DFT results

We ran RPBE on rescaled r2SCAN geometries on cleavage fracture along a (100) sheet of B_i defects in Mo (molybdenum) (Im$\bar{3}$m, cubic) (1 B per 4 primitive in-plane unit cells (planar density 2.52 × 10¹⁴ cm⁻²), electrically neutral cell, fracture plane between layers initially 1.58 Å apart) (remark: not checked against measurements; may be of another magnetic state) and found that its change in the rigid work of separation per B atom (from the pure crystal's) is -1.46 eV, its peak traction (in rigid separation, estimated at r2SCAN's peak opening) is 35.3 GPa and its relative change in the peak traction (from the pure crystal's, estimated at r2SCAN's peak opening) is -4.9 %.